DFT results

1. Pt (Fm-3m), in tension along [110], other stresses relaxed: DFT-r2SCAN (remark: a lower, probably false magnetic state was set aside) volumetric strain at a tensile strain of 5% 0.5 %
2. Si(111), with one H on each top Si atom, etch step (*Si)Si(OH)3 + H2O(g) + H2O(g) → *SiH + H2O(g) + Si(OH)4(g) (H2O breaking the last Si-Si back bond, with a second H2O as the proton's relay; once the site has reacted with 2 H2O), 1.15 nm² cell: r2SCAN+rVV10 (remark: its k-points omit Γ, so the gap may be too wide) slab valence band maximum (VBM) including surface states, relative to vacuum, before reaction -4.86 eV, position of the slab's lowest empty level prior to reaction, with the vacuum level set to zero -3.36 eV
3. amorphous In-Ga-Zn-O (In:Ga:Zn = 4:1:1), Zn atom (bonded to 4 O at 1.92 to 2.04 Å), defect-free quenched configuration #4: r2SCAN with semicore states (remark: such values missed their lab check; a learned potential made the glass) nuclear quadrupole coupling constant C_Q of ⁶⁷Zn 24.2 MHz
4. amorphous In-Ga-Zn oxide (In:Ga:Zn = 1:3:2), O atom (neighbours Ga at 1.89 Å (which has 4 O), Ga at 1.90 Å (4 O), Zn at 2.26 Å (5 O), In at 2.37 Å (4 O); 2.73 Å from the defect) at an O vacancy (charge +1; the missing O was bonded to 1 In and 2 Ga; nearest metals In at 2.1 Å, Ga at 2.1 Å, Ga at 2.8 Å, Ga at 3.2 Å and Ga at 3.3 Å): LAK on r2SCAN geometries (remark: a learned potential made the glass; it may ionize in a larger cell; this form is never the stable one in HSE06) s-projected atomic spin population (PAW sphere) 0.016 electrons, p-orbital spin population in the atom's PAW sphere 0.059 electrons
5. sulfur ingress at the (0001) face of ruthenium, 1.7 S atoms/nm², from its most stable site on the surface to that 2.15 to 4.3 Å deep: rev-vdW-DF2 (remark: not checked against measurements; the saddle leads to a state with a displaced host atom) attempt frequency at 300 °C 2.7e+12 s⁻¹
6. Ta dopant on the Al sublattice at the (11-20)-plane 180° domain wall in wurtzite AlN, armchair domain wall, defect charge +2, wall area per defect 107 Å², moving as a flat plane: HSE06 on r2SCAN+rVV10 geometries (remark: not checked against measurements) pristine-wall migration barrier for the same area of wall 2.017 eV
7. interface between fcc Rh(111) and C40-type TaSi2(0001), bottom-to-top order, commensurate at 3:1 surface unit cells, ≤1.3% strain, close-packed directions aligned: DFT-PBEsol (remark: the same calculation in r2SCAN missed its lab check; an idealized interface) Rh/TaSi2 work of adhesion, Rh lower and TaSi2 upper 5.57 J/m²
8. substitutional fluorine impurity (F_O) in an amorphous oxide of In and Ga in the atomic ratio 1:1, at the oxygen site bound to gallium at 1.82 and 2.01 Å and to indium at 2.16 and 2.20 Å prior to defect formation: HISS (remark: a learned potential made the glass; not checked against measurements; one site in one model) ΔE_rxn of O vacancy filling (½F2 reference, charge 0 → +1, E_F = E_C, negative when favored) -4.31 eV, ΔE_rxn of O vacancy filling (½F2 reference, charge +2 → +1, E_F = E_C, negative when favored) -4.37 eV